Simulation summary

crystal, system, theory, remark, result
Ga-Zn-O in the amorphous phase (Ga:Zn at. ratio 5:1), "O atom (bonded to 2 Ga and 1 Zn; 3.93 Å from the defect) at an O vacancy (charge 0; the missing O was bonded to 3 Ga; nearest metals Ga at 1.6 Å, Ga at 1.6 Å, Ga at 2.9 Å, Zn at 3.7 Å and Ga at 3.7 Å)", DFT (r2SCAN), such values missed their lab check; a learned potential made the glass, ¹⁷O quadrupole coupling constant (C_Q) 5.55 MHz; EFG asymmetry parameter η 0.65
Ga2O3 in the amorphous state, "O atom (bonded to 3 Ga; 3.43 Å from the defect) at an O vacancy with one H 2.6 Å away (charge -1; as H on metal; the missing O was bonded to 4 Ga; the metals nearest to the vacant site are Ga at 1.5 Å, Ga at 1.8 Å, Ga at 2.3 Å, Ga at 2.3 Å and Ga at 3.3 Å)", DFT (r2SCAN), such values missed their lab check; a learned potential made the glass; metals trap two of the electrons, ¹⁷O quadrupole coupling constant (C_Q) 5.69 MHz; EFG asymmetry parameter η 0.41
In-Ga-O in the amorphous phase (In:Ga at. ratio 1:1), "O atom (bonded to 2 In and 1 Ga at 1.88 to 2.18 Å), defect-free quenched configuration #6", LAK on r2SCAN geometries, such values missed their lab check; a learned potential made the glass, ¹⁷O quadrupole coupling constant (C_Q) 2.67 MHz
amorphous In-Ga-Zn oxide (In:Ga:Zn = 1:2:1), "O atom (bonded to 1 Ga and 3 Zn; 3.68 Å from the defect) at an O vacancy (charge +2; the missing O was bonded to 1 In, 2 Ga and 1 Zn; nearest metals In at 2.2 Å, Ga at 2.3 Å, Ga at 2.3 Å, Zn at 2.4 Å and Ga at 3.2 Å)", HSE06 on r2SCAN geometries, such values missed their lab check; a learned potential made the glass; includes a lasting rearrangement of the glass, ¹⁷O quadrupole coupling constant (C_Q) -3.47 MHz
non-crystalline In–Ga–Zn oxide with [In]:[Ga]:[Zn] = 3:2:1, "O atom (bonded to 2 In, 1 Ga and 1 Zn; 3.36 Å from the defect) at an O vacancy (charge 0; the missing O was bonded to 2 In and 1 Ga; nearest metals In at 1.5 Å, In at 1.8 Å, Ga at 2.2 Å, In at 3.6 Å and Ga at 3.7 Å)", HSE06 on r2SCAN geometries, such values missed their lab check; a learned potential made the glass; the structure isn't a minimum in HSE06, ¹⁷O quadrupole coupling constant (C_Q) 3.35 MHz
non-crystalline In–Ga–Zn oxide with [In]:[Ga]:[Zn] = 5:1:3, "O atom (bonded to 2 In and 2 Zn; 3.07 Å from the defect) at an O vacancy holding one H (charge +1; as H on metal; the missing O was bonded to 3 In and 1 Zn; nearest metals Zn at 1.9 Å, In at 2.1 Å, In at 2.2 Å, In at 2.8 Å and Zn at 3.0 Å)", DFT (r2SCAN), such values missed their lab check; a learned potential made the glass, ¹⁷O quadrupole coupling constant (C_Q) 1.99 MHz; EFG asymmetry parameter η 0.81
In-Zn-O in the amorphous phase (In:Zn at. ratio 1:1), "O atom (bonded to 3 In and 1 Zn; 3.46 Å from the defect) at an O vacancy (charge 0; the missing O was bonded to 1 In and 2 Zn; nearest metals In at 1.2 Å, Zn at 1.8 Å, Zn at 1.8 Å, In at 3.4 Å and Zn at 3.5 Å)", DFT (r2SCAN), such values missed their lab check; a learned potential made the glass, ¹⁷O quadrupole coupling constant (C_Q) -2.58 MHz; EFG asymmetry parameter η 0.75
non-crystalline In–Ga–Zn oxide with [In]:[Ga]:[Zn] = 2:3:1, "O atom (bonded to 2 In and 1 Ga; 3.40 Å from the defect) at interstitial H (charge +1; as a hydroxyl; nearest metals Ga at 2.5 Å, Zn at 2.6 Å, Zn at 2.8 Å, In at 2.9 Å and In at 2.9 Å)", LAK on r2SCAN geometries, such values missed their lab check; a learned potential made the glass, ¹⁷O quadrupole coupling constant (C_Q) 5.21 MHz